* hafnium palladium hydride Hf2PdH2 (I4/mmm): GGA-PBEsol V/N 12.2 Å³/atom
* intermetallic In13Bi3 (Amm2), neutral H interstitial, 32-site supercell: HISS density of states within about 0.4 eV of the Fermi energy 0.395 states/eV per atom
* scandium ruthenium telluride Sc6RuTe2 (P31m): rVV10 density of states within about 0.4 eV of the Fermi energy 0.989 states/eV per atom
* intermetallic YScGa (P4/nmm), neutral Ga antisite on the Sc site, 24-atom cell, chemical potentials of the pure elements: r²SCAN+SOC formation energy E_f -0.28 eV
* cadmium tin selenide Cd2SnSe4 (I-4): r2SCAN meta-GGA V/N 29.0 Å³/atom
* magnesium cadmium zinc telluride MgCdZn3Te5 (R3m): GGA-PBEsol harmonic average of the effective mass of holes over crystal directions 0.247 mₑ, Hill-averaged shear modulus G_H 17.90 GPa, Young's modulus (Voigt–Reuss–Hill average) 47.38 GPa, elastic stiffness c11 71.87 GPa, elastic stiffness c12 31.62 GPa
* MoZrSeTe3 (P3m1): optB86b-vdW density of states within about 0.4 eV of the Fermi energy 0.399 states/eV per atom
* Y2RuCo (Fm-3m): WC calculated bandgap energy 0.00 eV